[PBEsol] hexagonal Cd2Hf (#194), +2% (0001) biaxial strain, out-of-plane dimension fixed: nearest-neighbor distance averaged over all atoms = 2.919 Å, min. Cd–1NN distance = 2.741 Å, distance from Cd to its farthest first-shell neighbor = 3.289 Å
[PBE] hexagonal ordered Si0.5Ge0.5 (#187), in the SiSn lattice: nearest-neighbor distance averaged over all atoms = 2.596 Å, average nearest-neighbor distance at the 4-coordinate Ge site = 2.646 Å
[PBE] orthorhombic GaAl2YN4 (#65), in the YScAl2N4 lattice: nearest-neighbor distance averaged over all atoms = 2.191 Å, average nearest-neighbor distance at the 6-coordinate Ga site = 2.153 Å
[r2SCAN+D3(BJ)] trigonal ordered In0.125Ga0.875Se (#156), strained +2.4% in shear between [1-100] and [0001]: nearest-neighbor distance averaged over all atoms = 2.468 Å, min. In–1NN distance = 2.591 Å, distance from In to its farthest first-shell neighbor = 2.606 Å
[PBEsol] Nb2W3 (Fmmm), +3% biaxial strain in the (001) plane, other dimensions held: nearest-neighbor distance averaged over all atoms = 2.778 Å, min. W–1NN distance = 2.722 Å, distance from W to its farthest first-shell neighbor = 3.286 Å
[r2SCAN] szomolnokite (H2FeSO5) (C2/c), +1.5% shear strain between [100] and [010] (remark: not the ground state): nearest-neighbor distance averaged over all atoms = 1.375 Å, min. O–1NN distance = 0.986 Å, distance from O to its farthest first-shell neighbor = 1.768 Å
[LDA] cubic CuRu (#221), in the RuAl lattice: nearest-neighbor distance averaged over all atoms = 2.562 Å, average nearest-neighbor distance at the 8-coordinate Cu site = 2.562 Å
[PBEsol] monoclinic ZnCoO2 (#8), -3% (001) biaxial strain, out-of-plane dimension fixed: nearest-neighbor distance averaged over all atoms = 1.911 Å, min. O–1NN distance = 1.888 Å, distance from O to its farthest first-shell neighbor = 2.012 Å